Compound; Symmetry; Theory; Result
cubic MgHf3N4; No. 221; r²SCAN; "degree of current spin polarization (negative when minority-spin dominated) 0.00 %; minimum plasma frequency over all directions 6.73 eV; plasma frequency maximized over polarization directions 6.73 eV; ρ × λ 12.7 10⁻¹⁶ Ω m²; minimum ρλ over the transport axes 12.7 10⁻¹⁶ Ω m²; ρ × λ (worst-case axis) 12.7 10⁻¹⁶ Ω m²"
OsIr3Al4; P4/mmm; the Boltzmann equation for a metal (r2SCAN, scaled by Ziman's formula, with PBEsol's spin-orbit correction); ρ_ph(77 K) from Ziman's formula (r2SCAN, with any SOC correction) 0.48 μΩ-cm